Computed values

Crystal & Method & Remark & Result & measured \\
\hline
tetragonal ZrSiS(001) deposited on trigonal MgBr$_2$(0001) & r2SCAN+rVV10 with HSE06 band edges & this method failed a lab check: a barrier's change between two metals on one substrate & n-SBH 2.35 eV; p-SBH 3.11 eV & - \\
Re(0001) on SrHfO3(001) (orthorhombic perovskite structure) & r2SCAN+rVV10 with HSE06 band edges & - & n-SBH 1.85 eV & - \\
Ti(0001)/Sr-ended SrHfO$_3$(010) & r2SCAN+rVV10 with HSE06 band edges & - & n-SBH 1.15 eV & - \\
delafossite PtCoO$_2$(0001) deposited on tetragonal SnF$_4$(001) & r2SCAN+rVV10 with HSE06 band edges & this method failed a lab check: a barrier's change between two metals on one substrate & n-SBH 0.444 eV; p-SBH 5.10 eV & - \\
cubic TiW(110) [bcc (110)] deposited on orthorhombic Zn$_2$SnO$_4$(100) [spinel (110)] & r2SCAN+rVV10 with HSE06 band edges & this method failed a lab check: a barrier's change between two metals on one substrate & n-SBH 0.122 eV; p-SBH 2.69 eV & - \\
Ga$_2$AsSb(110)/Sb interface & r2SCAN with HSE06 band edges & this method failed a lab check: a barrier's change between two contacts on one III–V crystal; this method failed a lab check: a barrier's change between two nitrides or other such compounds on Si or Ge & n-SBH 0.175 eV; p-SBH 0.236 eV & - \\
hexagonal Cr$_2$AlC(0001) deposited on hexagonal GaS(0001) & r2SCAN+rVV10 with HSE06 band edges & this method failed a lab check: a barrier's change between two metals on one substrate & n-SBH 0.601 eV; p-SBH 1.68 eV & - \\
tetragonal Ti$_5$Si$_4$(100) deposited on cubic BAs(111)B, lattice match 3 & r2SCAN+rVV10 with HSE06 band edges & this method failed a lab check: a barrier's change between two metals on one substrate & n-SBH 1.29 eV; p-SBH 0.467 eV & - \\
Cr(110)/YVO$_4$(100) & r2SCAN+rVV10 with HSE06 band edges & - & n-SBH 0.438 eV & - \\
orthorhombic Cr$_3$C$_2$(001) deposited on antifluorite K$_2$Te(110) & r2SCAN+rVV10 with HSE06 band edges & this method failed a lab check: a barrier's change between two metals on one substrate & n-SBH 0.135 eV; p-SBH 2.65 eV & - \\
3C-Ag(111) deposited on SiO$_2$(101) [P4$_1$2$_1$2] & r2SCAN+rVV10 with HSE06 band edges & this method failed a lab check: a barrier's change between two metals on one substrate & n-SBH 3.49 eV; p-SBH 4.06 eV & Ag on SiO2 (amorphous): Schottky barrier for electrons = 4.2 eV (typical value) \\
Cr(110) on ZrO2(001) (tetragonal zirconia structure) & r2SCAN+rVV10 with HSE06 band edges & - & n-SBH 1.17 eV & - \\
Ru2Si on Si(111) & r2SCAN with HSE06 band edges & - & n-SBH 0.660 eV; p-SBH 0.459 eV & - \\
trigonal HfTe$_2$(0001) deposited on cubic BaTe(100) & r2SCAN+rVV10 with HSE06 band edges & this method failed a lab check: a barrier's change between two metals on one substrate & n-SBH 1.90 eV; p-SBH 0.141 eV & - \\
cubic Co$_2$MnSi(111) deposited on rhombohedral Al$_2$O$_3$(0001) & r2SCAN+rVV10 with HSE06 band edges & this method failed a lab check: a barrier's change between two metals on one substrate & n-SBH 3.21 eV; p-SBH 4.98 eV & - \\
cubic Co$_2$MnSi(110) deposited on antifluorite K$_2$Te(110) & r2SCAN+rVV10 with HSE06 band edges & this method failed a lab check: a barrier's change between two metals on one substrate & n-SBH 0.271 eV; p-SBH 2.51 eV & - \\